Simulation summary

Task: estimate the HSE result for CuHgAlBr6 in C2.
Answer: computed E_g^dir 2.61 eV

Task: estimate the HSE result for monoclinic SnAuAs in Cc, #9.
Answer: computed E_g^dir 0.35 eV

Q: What does HSE give for hexagonal AuMg2Sr2P3 in P63/mmc, #194?
A: The computed E_g^dir is 0.43 eV.

Task: estimate the HSE result for 3R-MoSeS.
Answer: computed E_g^dir 2.02 eV